DFT results

Ca3ZnO4 in No. 38 by vdW-DF3-opt2 => calculated smallest direct gap 2.363 eV
C16H12N8O2 in No. 2 by HSE06+D3(BJ) => calculated smallest direct gap 3.031 eV
C4H6I2N2Zn in No. 63, at 2 GPa by r2SCAN+D3(BJ) => calculated smallest direct gap 4.008 eV
K3In2Br5 in No. 139 by rSCAN => calculated smallest direct gap 2.043 eV
PoBiBr in No. 156 by HSE06+D3 => calculated smallest direct gap 1.238 eV, median energy of the optical transitions 3.871 eV
InGa3Al4P8 in No. 160 by HSE06 => calculated smallest direct gap 2.351 eV
Cd2Hg2ZnSe3S2 in No. 8, -1% equibiaxial strain in (100) by PBEsol (remark: doubtful: the gap is so narrow that the bands may be crossed or inverted) => calculated smallest direct gap 0.044 eV
Cd2GeO4 in Pbam, on the lattice of Cd2SnO4 by MN12-SX => calculated smallest direct gap 1.706 eV
Cs2ScI5 in No. 123, ε_[001] = -1.5%, uniaxial by DSH => calculated smallest direct gap 4.714 eV
IrSbTe in P213, +1% biaxial strain in the (111) plane by HSE06 => calculated smallest direct gap 1.674 eV, hole mass (harmonic mean over directions) 0.257 m_e, energy relative to the unstrained cell 3.633 meV/atom, mean in-plane stress, positive in tension 2.643 GPa
Bi4Ta2O11 in No. 2 by PBEsol => calculated smallest direct gap 2.739 eV
CoCl3 in C2/m by GW (G₀W₀@HSE06) => calculated smallest direct gap 4.551 eV, median energy of the optical transitions 8.461 eV
GeSbTe3 in No. 148 by HSE06+D3(BJ) => calculated smallest direct gap 0.346 eV
C32H30O8S2 in P-1, at 0.5 GPa by HSE06+D3(BJ) (remark: doubtful: the cell isn't fully relaxed) => calculated smallest direct gap 1.265 eV, hole mass (harmonic mean over directions) 4.974 m_e
ScGe2SbTe5 in No. 156 by GW (G₀W₀@HSE06) => calculated smallest direct gap 0.692 eV
K2CdSiTe4 in No. 42, under biaxial strain of +2.25% in the (010) plane, other dimensions fixed by HSE06 => calculated smallest direct gap 1.524 eV, hole mass (harmonic mean over directions) 0.618 m_e, energy relative to the unstrained cell 4.652 meV/atom, mean in-plane stress, positive in tension 0.936 GPa